Simulation summary

We ran optB88-vdW on an Au-for-Ag substitution (Au_Ag) in tetragonal Y₂AgSn (No. 123) (1/8 substitution) (remark: doubtful: it includes the strain energy of another functional's geometry) and found that its substitution energy E_sub is -0.8 eV.
When a Sr-for-Ba substitution (Sr_Ba) (site 3 of 3) in orthorhombic Ba₅Pd₂Sn (No. 69) (1/20 substitution) is calculated with HSE06, the substitution energy E_sub is -0.1 eV.
We ran r2SCAN-L on Au substituting for Ni in YRh2NiSi2 (Imma) (1 in 6) (remark: doubtful: it includes the strain energy of another functional's geometry) and found that its substitution energy E_sub is 1.4 eV.
When a Ge-for-In substitution (Ge_In) in cubic Ni₆In₂N (No. 225) (1/8 substitution) is calculated with PBEsol, the substitution energy E_sub is -0.1 eV.
We ran TM on a Zn-for-Mg substitution (Zn_Mg) (next to 4 Pt and 4 Rh) in trigonal Mg₃RhPt₂ (No. 164) (1/24 substitution) (remark: doubtful: it includes the strain energy of another functional's geometry) and found that its substitution energy E_sub is 0.2 eV.
We ran vdW-DF2 on Nb substituting for Ca in CaCu2O3 (Pmmn) (1 in 8) (remark: doubtful: it includes the strain energy of another functional's geometry) and found that its substitution energy E_sub is -0.8 eV.
We ran PBEsol+D3 on Hg substituting for Zn in MgCdZn2S4 (I-42m) (1 in 8) (remark: doubtful: it includes the strain energy of another functional's geometry) and found that its substitution energy E_sub is 1.1 eV.
When a Sn-for-Si substitution (Sn_Si) in orthorhombic Rh₂Si (No. 62) (1/8 substitution) is calculated with PET-OMat-S (machine-learned potential), the substitution energy E_sub is 1.7 eV.
When an As-for-Te substitution (As_Te) in orthorhombic Cd₇S₃Se₂Te₂ (No. 44) (1/4 substitution) is calculated with r2SCAN+D3(BJ)-ATM (remark: doubtful: it includes the strain energy of another functional's geometry), the substitution energy E_sub is 1.5 eV.
We ran r2SCAN on a Hf-for-Bi substitution (Hf_Bi) (site 2 of 2) in triclinic BiTaO₄ (No. 2) (1/4 substitution) (remark: doubtful) and found that its substitution energy E_sub is -4.3 eV.
When a C-for-As substitution (C_As) (next to 2 Al and 2 Ga) in monoclinic Ga₅Al₃As₂Sb₆ (No. 6) (1/4 substitution) is calculated with vdW-DF2, the substitution energy E_sub is 2.4 eV.
We ran PET-MAD-S 1.6 (machine-learned potential) on a Sn-for-In substitution (Sn_In) (next to 2 P and 2 Sb) in monoclinic In₂Ga₃P₂Sb₃ (No. 8) (1/6 substitution) and found that its substitution energy E_sub is 0.8 eV.
We ran PBEsol on a Ta-for-Ti substitution (Ta_Ti) in β-Ti₃Au (No. 223) (1/24 substitution) and found that its substitution energy E_sub is 0.3 eV.
We ran MACE-MPA-0 (machine-learned potential) on Sb substituting for Ge (site 1 of 4) in Sn2Si5Ge7 (I-4m2) (1 in 14) and found that its substitution energy E_sub is 0.5 eV.
We ran LDA on a Bi-for-As substitution (Bi_As) in rhombohedral CaIn₂As₂O₇ (No. 155) (1/6 substitution) (remark: doubtful: it includes the strain energy of another functional's geometry) and found that its substitution energy E_sub is -0.2 eV.
When Fe substituting for Mn (site 1 of 2) in ZnMnSiO5 (P-1) (1 in 4) is calculated with HSE06 (remark: not the ground state; doubtful: it includes the strain energy of another functional's geometry), the substitution energy E_sub is 1.3 eV.
When an O-for-N substitution (O_N) in hexagonal Sc₄SnBiN₂ (No. 187) (1/8 substitution) is calculated with SevenNet-l3i5 (machine-learned potential), the substitution energy E_sub is -2.0 eV.
We ran HSE06 on a Ti-for-Sn substitution (Ti_Sn) in cubic IrSn₂ (No. 225) (1/16 substitution) (remark: doubtful) and found that its substitution energy E_sub is -1.3 eV.
We ran HSE06 on Ni substituting for Zn in Ti2ZnN (P63/mmc) (1 in 8) and found that its substitution energy E_sub is 0.7 eV.
When a Te-for-S substitution (Te_S) in monoclinic Mg₃SSe₂ (No. 9) (1/6 substitution) is calculated with HSE06 (remark: doubtful: it includes the strain energy of another functional's geometry), the substitution energy E_sub is 1.2 eV.
When Ta substituting for Hf in HfPd4Al3 (R-3m) (1 in 4) is calculated with PBEsol, the substitution energy E_sub is 1.4 eV.
When Ta substituting for Mo (site 1 of 2) in Hg2Mo2O7 (P-1) (1 in 8) is calculated with r2SCAN+rVV10+SOC (remark: doubtful: it includes the strain energy of another functional's geometry), the substitution energy E_sub is -1.1 eV.
We ran HSE06 on a Bi-for-Cd substitution (Bi_Cd) (site 2 of 2) in tetragonal ordered Cd₀.₇₅Hg₀.₂₅Te (No. 121) (1/15 substitution) (remark: doubtful) and found that its substitution energy E_sub is 2.2 eV.
When a Mo-for-Cr substitution (Mo_Cr) (site 1 of 2) in triclinic Ag₂Cr₂O₇ (No. 2) (1/8 substitution) is calculated with r2SCAN (remark: doubtful: the cells may differ in a second way, such as a distortion that only some of them made, so their differences needn't come from the stated change), the substitution energy E_sub is -0.4 eV.